Computed values

## cubic titanium mononitride (TiN) (Fm-3m, No. 225), type-B close-packed step edge with a triangular microfacet on the Ti-terminated (111) face, (331) vicinal, 6.0 Å terraces, step height 1 layer, no reconstruction, 2nd-lowest-energy edge termination (PBEsol, midpoint μ), min. CN = 2 at Ti, N deficit 0.33 atoms/period vs bulk + terraces
GGA-PBEsol results
remark: the same calculation in r2SCAN+rVV10 missed its lab check; the unreconstructed terrace may be unstable against steps
ledge energy per edge period with μ at the mean of its pure-element bounds: 864 meV
ledge energy per unit length at the centre of the chemical potential window set by the pure elements: 290.1 meV/Å
E_step per period (Ti-rich, μ_Ti = μ of pure Ti): 216 meV
E_step per period (N-rich, μ_N = μ of pure N): 1512 meV

## hexagonal cobalt (Co) (P6_3/mmc, No. 194), step edge parallel to [-12-10] between (10-10) terraces, vicinal surface: (30-31), unreconstructed, step height: one layer, terrace width: 11.9 Å, terrace termination: short d12, edge termination: 2nd lowest PBEsol energy, min. CN: 6 (Co)
GGA-PBEsol results
remark: the same calculation in r2SCAN+rVV10 missed its lab check
step formation energy E_step per unit cell along the step: 686 meV
step formation energy β per unit length: 279.5 meV/Å

## CoSi2, open step along [11-2] on the (111) surface, fluorite structure, unreconstructed, terrace ending in a whole Si-Co-Si layer, one layer high, from the vicinal (597) surface with terraces 13.2 Å wide, second lowest-energy edge termination in PBEsol at midway chemical potentials, whose least coordinated atom is Si with 5 neighbours, stoichiometric
LDA on rescaled PBEsol geometries results
remark: the same calculation in r2SCAN+rVV10 missed its lab check
step formation energy E_step per unit cell along the step: 1928 meV
step formation energy β per unit length: 297.8 meV/Å